## InGaZnO₄ quenched into the amorphous state at 3 K ps⁻¹, Ga atom (neighbours O at 1.84, 1.86, 1.86 and 1.88 Å; nearest metal Zn at 2.96 Å; 2.57 Å from the defect) at interstitial H (charge 0; as H on metal; nearest metals Zn at 1.7 Å, In at 2.4 Å, Ga at 2.5 Å, Ga at 2.6 Å and In at 3.0 Å)
HSE06 on r2SCAN geometries results
remark: a learned potential made the glass; this method's Ga and In couplings were 30 to 70% too small in two measured radicals; the isotropic part lacks core polarization; this form is never the stable one in HSE06
isotropic hyperfine coupling a_iso of gallium-69: -27.4 MHz
⁶⁹Ga hyperfine tensor principal component with the smallest absolute value: -26.8 MHz
gallium-69 principal hyperfine parameter A of intermediate magnitude: -27.6 MHz
⁶⁹Ga hyperfine coupling Azz (largest-magnitude principal value): -27.9 MHz

## amorphous-phase Ga₂O₃, Ga atom (neighbours O at 1.90, 1.92, 1.93, 2.00, 2.00 and 2.21 Å; nearest metal Ga at 2.87 Å; 4.72 Å from the defect) at an O vacancy (charge +1; the missing O was bonded to 3 Ga; nearest metals Ga at 1.8 Å, Ga at 1.9 Å, Ga at 2.2 Å, Ga at 3.4 Å and Ga at 3.5 Å)
r²SCAN results
remark: not checked against measurements; a learned potential made the glass; this method's Ga and In couplings were 30 to 70% too small in two measured radicals; the isotropic part lacks core polarization; this form is never the stable one in HSE06
isotropic hyperfine coupling a_iso of gallium-69: 39.8 MHz
⁶⁹Ga hyperfine tensor principal component with the smallest absolute value: 38.2 MHz
gallium-69 principal hyperfine parameter A of intermediate magnitude: 38.3 MHz
⁶⁹Ga hyperfine coupling Azz (largest-magnitude principal value): 42.8 MHz

## amorphous oxide of Ga and Zn in the atomic ratio 1:1, Ga atom (neighbours O at 1.80, 1.83, 1.91 and 1.96 Å; nearest metal Zn at 2.83 Å; 3.11 Å from the defect) at an O vacancy (charge +1; the missing O was bonded to 1 Ga and 3 Zn; nearest metals Zn at 1.6 Å, Zn at 1.7 Å, Zn at 2.4 Å, Ga at 3.1 Å and Ga at 3.3 Å)
r²SCAN results
remark: not checked against measurements; a learned potential made the glass; this method's Ga and In couplings were 30 to 70% too small in two measured radicals; the isotropic part lacks core polarization; this form is never the stable one in HSE06
isotropic hyperfine coupling a_iso of gallium-69: 49.3 MHz
⁶⁹Ga hyperfine tensor principal component with the smallest absolute value: 48.5 MHz
gallium-69 principal hyperfine parameter A of intermediate magnitude: 48.7 MHz
⁶⁹Ga hyperfine coupling Azz (largest-magnitude principal value): 50.7 MHz

## amorphous oxide of Ga and Zn in the atomic ratio 1:2, Ga atom (neighbours O at 1.82, 1.86 and 1.99 Å; nearest metal Zn at 3.02 Å; 1.7 Å from the defect) with the most spin in its sphere at an O vacancy (charge +1; the missing O was bonded to 1 Ga and 2 Zn; nearest metals Ga at 1.7 Å, Zn at 2.0 Å, Zn at 2.3 Å, Ga at 3.2 Å and Ga at 3.5 Å)
HSE06 on r2SCAN geometries results
remark: not checked against measurements; a learned potential made the glass; this method's Ga and In couplings were 30 to 70% too small in two measured radicals; the isotropic part lacks core polarization; this form is never the stable one in HSE06
isotropic hyperfine coupling a_iso of gallium-69: 1862 MHz
⁶⁹Ga hyperfine tensor principal component with the smallest absolute value: 1798 MHz
gallium-69 principal hyperfine parameter A of intermediate magnitude: 1801 MHz
⁶⁹Ga hyperfine coupling Azz (largest-magnitude principal value): 1987 MHz